Calculated properties

[PBEsol+DMFT] (1 1 0)-oriented MgIrCoAl surface in F4̄3m, film 16.8 angstroms in thickness: long-time d-shell moment in the paramagnet (maximum over sites) = 1.040 Bohr magnetons, highest instantaneous on-site magnetic moment of the d electrons = 1.540 Bohr magnetons, ratio of the quasiparticle effective mass to the band mass = 2.524
[PET-OMAD-S (machine-learned potential)] Ba2CuGeSi2 in Fmmm, neutral Cu-on-Si antisite, 24-atom cell, from the pure elements: formation energy E_f = 1.3 eV
[r2SCAN+SOC] (1 0 0)-oriented Y₃GaSi₃ surface in Imm2, film 9.7 angstroms in thickness: E_vac − E_F = 3.7 eV
[DFT-PBEsol] (1 1 0)-oriented TiTaMoIr surface in F4̄3m, film 8.9 angstroms in thickness: density of states N(E) averaged over approximately E_F ± 0.2 eV = 0.716 states/eV per atom
[DFT-PBEsol] (0 0 1)-oriented Mg₄CuIn surface in C2/c, film 9.9 angstroms in thickness: density of states N(E) averaged over approximately E_F ± 0.2 eV = 0.421 states/eV per atom
[DFT-PBEsol] Ba₂Mn₂CoNiP₄ in C222: ΔE_f = -0.9 eV per atom
[DFT-r2SCAN] (101̄0)-oriented MoPt₅ surface in P6̄2m, film 16.6 angstroms in thickness: E_vac − E_F = 5.3 eV
[DFT-r2SCAN] FePt₄Pd in P4/mmm (remark: doubtful): ΔE_f = -0.2 eV per atom
[DFT-HSE06] KCuCl2, (11-20) film, about 10 Å thick (on the ordered crystal's own axes), with Na for the outermost K: CBM depth below vacuum = 2.1 eV
[DFT-PBEsol] Mg₂IrAl₃ in R3̄m, Mn dopant on an Ir site (Mn_{Ir}), sublattice concentration 1/8: density of states N(E) averaged over approximately E_F ± 0.4 eV = 0.387 states/eV per atom, spin polarization near the Fermi level = -2.42 %, net spin magnetization integrated over the cell = 1.734 Bohr magnetons, maximum atom-resolved spin moment = 2.041 Bohr magnetons
[SCAN+rVV10] Mg₅La₂Y in C2/m, Hf dopant on an Y site (Hf_{Y}), sublattice concentration 1/4 (remark: doubtful: it includes the strain energy of another functional's geometry): substitution energy = 1.2 eV
[DFT-PBEsol] (1 0 0)-oriented Fe₃Pt surface in I4/mmm, film 7.3 angstroms in thickness: magnetic moment = 2.2 Bohr magnetons per atom
[r2SCAN+D3(BJ)-ATM] Ta4WRu3 in I4/mmm, Nb substituting for Ta, 1 in 16: substitution energy = 0.2 eV
[DFT-HSE06] (101̄1)-oriented HfCo₂P₂ surface in P3̄m1, film 13.9 angstroms in thickness: E_vac − E_F = 4.5 eV
[DFT-r2SCAN] SrYF₅ in C2/c: calculated widest gap in the density of states around E_F = 8.037 eV, calculated HOMO-LUMO gap = 8.037 eV
[DFT-r2SCAN] Ca6SiGeN6 in R3: polycrystalline transverse sound velocity = 4.277 km/s, elastic-constant Debye temperature T_D = 561.5 K
[r2SCAN+SOC] La4PtSeS2 in Imma (remark: doubtful: it includes the strain energy of another functional's geometry): ΔE_f = -2.1 eV per atom
[r2SCAN+D3(BJ)-ATM] Cd2ZnSSe2 in Pm, neutral Zn interstitial, 48-atom cell, from the pure elements (remark: doubtful: it includes the strain energy of another functional's geometry): formation energy E_f = 2.2 eV
[DFT-r2SCAN] wurtzite GaAs in P63mc, Hf substituting for Ga, 6.25% Hf (remark: doubtful: the moment doesn't fit the electron count, so bands are partly filled on this k-mesh): calculated widest gap in the density of states around E_F = 1.107 eV, calculated HOMO-LUMO gap = 0.000 eV; vs experimental value: undoped GaAs (phase not stated): band gap = 1.43 eV (E0 gap)
[PET-OMat-S (machine-learned potential)] Ti2CrMnO8 in Cm: VRH shear modulus G = 59.81 GPa, polycrystalline Young's modulus (Hill) = 159.9 GPa, ω_max(Γ) of the simulation cell = 815.8 cm⁻¹, E_mix (ref. Cr₃MnO₈ and Ti₃MnO₈, both Cm) = -6.274 meV per atom, Hill-averaged Poisson ratio = 0.337, longitudinal sound velocity v_l (polycrystalline) = 7.933 km/s
[DFT-HSE06] Sr₄GeTeI₂ in P2/m: calculated widest gap in the density of states around E_F = 0.668 eV, calculated HOMO-LUMO gap = 0.668 eV
[DFT-r2SCAN] La₂Co in R3̄m: calculated band gap = 0.0 eV
[DFT-HSE06] (0001)-oriented Fe₇Co₂ surface in P3̄m1, film 21.8 angstroms in thickness (remark: doubtful: the cells may be in different spin or electronic states, so their differences needn't come from the stated change): E_vac − E_F = 3.5 eV
[DFT-PBEsol] Hf₁₂TiAl₃ in P4/mmm: density of states N(E) averaged over approximately E_F ± 0.4 eV = 0.983 states/eV per atom